{"compound": "alpha-quartz SiO₂", "space_group": "#154", "system": "Ir atom occupying a Si lattice site (Ir_Si), charge +2, spin 1/2, about C2 symmetry, nucleus: Ir with 4 O at 1.77 to 1.80 Å, part of the defect and with the most spin", "method": "HSE06", "net spin on the atom (in its Voronoi cell) [electrons]": 0.476, "net s spin on the atom (in its PAW sphere) [electrons]": 0.016, "net d spin on the atom (in its PAW sphere) [electrons]": 0.492, "net f spin on the atom (in its PAW sphere) [electrons]": -0.001}
{"compound": "MoCl₅ on the (111) surface of molybdenum", "method": "rev-vdW-DF2", "remark": "some starts fell apart, so it may be short-lived", "zero-point energy change on adsorption [eV]": 0.02, "net Bader charge on the adsorbate [e]": -1.73, "work function change on adsorption (one adsorbate per 1.2 nm²) [eV]": 0.92, "highest harmonic wavenumber of the adsorbate [cm-1]": 304}
{"compound": "O-precovered Ru(0001) (0.25 ML, hcp sites, 2×2)", "system": "C atom (bonded to 3 C and Ru; one of 2 alike) of intact adsorbed Ru(EtCp)2, coverage 0.99 per nm²", "method": "RPBE ΔSCF on r2SCAN+rVV10 geometries", "remark": "not checked against measurements; the hole is probably overscreened in this small cell", "core-level C 1s binding-energy shift (relative to C bonded to 3 C and Ru in gaseous Ru(EtCp)2, after adding the adsorbate-free surface's work function) [eV]": -0.09}
{"compound": "bare RuAl(110)", "system": "N atom (bonded to 2 C and Ta, and to Ru of the surface; one of 2 alike) of intact adsorbed Ta(NMe2)5, coverage 1.00 per nm²", "method": "r2SCAN ΔSCF on r2SCAN+rVV10 geometries", "remark": "its lab check passed, but had no case like this; at best metastable, as a reacted form is lower", "core-level N 1s binding energy (from the Fermi level, calibrated to one measured line) [eV]": 398.51}